{"formula": "Zr6MnIr5", "sg": "Cmmm", "xc": "DFT-r2SCAN", "Zr spin moment magnitude (with SOC) [μB]": 0.13, "Mn spin moment magnitude (with SOC) [μB]": 3.25}
{"formula": "ScAg3Au12", "sg": "P4/mmm", "xc": "DFT-r2SCAN", "partial DOS of Sc 3d states at EF per eV and Sc atom": 0.85, "partial DOS of Ag 4d states at EF per eV and Ag atom": 0.025, "partial DOS of Au 5d states at EF per eV and Au atom": 0.11}
{"formula": "MnV2TeO7", "sg": "P-1, No. 2", "xc": "DFT-HSE06", "calculated minimum direct band gap [eV]": 2.84, "calculated band gap with SOC [eV]": 2.80}
{"formula": "La2NiGe", "sg": "Pnma, No. 62", "xc": "DFT-r2SCAN", "intraband plasma frequency [eV]": 1.60, "rms Fermi velocity ⟨v_F²⟩^(1/2) [×10⁵ m/s]": 2.09, "ρ·λ [×10⁻¹⁶ Ω m²]": 43.2, "min. plasma freq. [eV]": 1.43, "maximum plasma frequency [eV]": 1.75, "ρλ product along the best axis [×10⁻¹⁶ Ω m²]": 38.3}
{"formula": "Ba3AgNbS6", "sg": "R-3c, No. 167", "xc": "r²SCAN+rVV10", "in-plane electron effective mass m*ab [m_0]": 1.4, "effective mass of electrons along the crystallographic c axis [m_0]": 0.47}
{"formula": "Sr6Bi2SbN", "sg": "P2_1/c, No. 14", "xc": "DFT-HSE06", "calculated band-gap energy [eV]": 0.91}
{"formula": "K2Pu3O8(TeO3)2", "sg": "P-1, No. 2", "xc": "DFT-r2SCAN", "E above hull [meV/atom]": 20, "atomization energy per atom [eV atom⁻¹]": 4.89, "density [g/cm^3]": 6.04, "DFT+SOC formation energy [eV atom⁻¹]": -2.282}
{"formula": "Cu3Sb (tricopper antimonide)", "sg": "P6_3/mmc, No. 194", "xc": "DFT-r2SCAN", "zz component of the Cu electric-field-gradient tensor in its principal axis system [×10²¹ V/m²]": -1.17, "quadrupole asymmetry parameter for copper": 0.02, "magnitude of the Cu quadrupole coupling constant [MHz]": 6.23, "position of the highest-frequency peak in the copper NQR spectrum [MHz]": 3.12, "zz component of the Sb electric-field-gradient tensor in its principal axis system [×10²¹ V/m²]": -5.59, "quadrupole asymmetry parameter for antimony": 0.00}